First-principles data

We ran PBEsol, with HSE06's band energies on BeNH in P4/nmm, tetragonal (carriers: electrons) and found that its relative contribution of acoustic phonons to the resistivity for conduction electrons, to the nearest 5 per cent is 50 % and its electron density-of-states effective mass (HSE06) is 0.51 m_e.
We ran PBEsol, with HSE06's band energies on LiBaP in P63/mmc (carriers: electrons) and found that its relative contribution of acoustic phonons to the resistivity for conduction electrons, to the nearest 5 per cent is 5 % and its electron density-of-states effective mass (HSE06) is 1.26 m_e.